Simulation summary

Crystal, Symmetry, System, Theory, Remark, Result
rhombohedral Ag1 Ir8 La3, "R3m, rhombohedral", +0.75% isotropic strain within the (0001) plane, DFT (PBEsol), -, length of lattice vector a 5.398 angstrom; lattice constant c 26.22 angstrom; density 15.52 g/cm3; avg. NN distance r_NN 2.775 angstrom; minimum first-shell coordination distance d_min of La 3.076 angstrom; d_max from La to its first coordination shell 3.695 angstrom
trigonal ordered ReS1.5Se0.5, "P3m1, trigonal", -, rev-vdW-DF2, -, cell volume per atom 18.1 Å3/atom
NaNiW2O8, P-3m1, -, PBE+U, -, "computed E_CBM − E_VBM over the mesh k-points only (may exceed the true E_g, taken as 0 if below 0.1 eV) 0.00 eV"
monoclinic C1 Ca4 I2 S1, "C2/m, monoclinic", -, MACE-MPA-0 (machine-learned potential), without LO-TO splitting, top zone-centre optical mode 342 cm⁻¹
cubic Ru1 Si1, "F-43m, cubic", -, PET-OMAD-S (machine-learned potential), -, relative energy vs. the P213 polymorph 1079 meV per atom
trigonal Cd5 Hg1 S3 Te3, "P3m1, trigonal", -, PET-MAD-S 1.6 (machine-learned potential), -, cell volume per atom 30.2 Å3/atom
cubic ordered AlSb0.5As0.5, "F-43m, cubic", -, DFT (PBEsol), -, electron effective mass m* 0.09 mₑ
TaNb3N4, Imm2, +2.4% biaxial strain in the (001) plane, rSCAN, -, D(E) averaged from about 0.2 eV below to about 0.2 eV above E_F 0.165 states/eV per atom
trigonal Rh1 Ru5, "P-3m1, trigonal", +2.4% isotropic strain within the (0001) plane, AM05, -, cell volume per atom 13.9 Å3/atom
Bi3 S6 Sb1, -, two-dimensional (2D) nanosheet, DFT (PBEsol), -, avg. NN distance r_NN 2.710 angstrom; thickness between the outermost atoms 6.574 angstrom; length of lattice vector a 3.954 angstrom; b-axis length 6.872 angstrom; avg. 1NN shell distance (S site) 2.819 angstrom
tetragonal Ba3 S5 Sn1, "I4/mcm, tetragonal", +3% biaxial (001) strain at constant perpendicular cell length, HSE06@PBE, -, computed energy band gap 2.72 eV
monoclinic Ba1 Ca1 Cd4 Sb4, "P2/m, monoclinic", -, DFT (LDA), doubtful: it includes the strain energy of another functional's geometry, formation energy from the elements -0.46 eV atom⁻¹